Simulation summary

Sc3Hf (space group Imm2) by r²SCAN => imaginary part of the interband dielectric function at 3 eV 12, imaginary part of the interband dielectric function at 5 eV 5.2
Ba3MgIr2O9 (space group P-3m1) by r²SCAN => density of states at the Fermi level 0.17 per eV per atom